At the PBEsol level, the (100) surface of Ta2Rh3 (Fdd2) (9.4 Å film) shows an electronic DOS in a window of about ±0.2 eV centered on the Fermi energy of 0.946 states/eV per atom.

According to PBEsol, a (110) slab of Hf2 Pd1 Pt3 (roughly 7 Å in thickness, outermost Pd sites occupied by Ni) has an electronic DOS in a window of about ±0.2 eV centered on the Fermi energy of 0.575 states/eV per atom.

At the r2SCAN level, the (10-10) face of Fe1 Pt2 (P-62m) (6.4 Å thick) shows an electronic DOS in a window of about ±0.2 eV centered on the Fermi energy of 0.727 states/eV per atom, an electron spin polarization in an energy window around E_F of -55.52 % and a maximum atom-resolved spin moment of 3.479 Bohr magnetons.

At the vdW-DF-cx level, a (110) slab of P1 Pt1 Ru1 (roughly 8 Å in thickness, outermost Pt sites occupied by Ir) shows an electronic DOS in a window of about ±0.2 eV centered on the Fermi energy of 0.774 states/eV per atom.

At the HSE06 level, the (001) face of Ca1 Rh1 Sn2 (Cmcm) (14.9 Å thick) (remark: doubtful) shows an electronic DOS in a window of about ±0.2 eV centered on the Fermi energy of 0.346 states/eV per atom.

At the HSE06 level, the (101) face of Au5 Cu4 Mg1 (P4/mmm) (12.4 Å thick) shows an electronic DOS in a window of about ±0.2 eV centered on the Fermi energy of 0.271 states/eV per atom.

According to r2SCAN, the (100) surface of YMnFeSi2 (I-4m2) (3.8 Å film) has an electronic DOS in a window of about ±0.2 eV centered on the Fermi energy of 0.634 states/eV per atom, an electron spin polarization in an energy window around E_F of -26.47 % and a maximum atom-resolved spin moment of 3.545 Bohr magnetons.

At the PBEsol level, the (100) face of Au1 Cu2 Zn1 (I-4m2) (5.6 Å thick) shows an electronic DOS in a window of about ±0.2 eV centered on the Fermi energy of 0.328 states/eV per atom.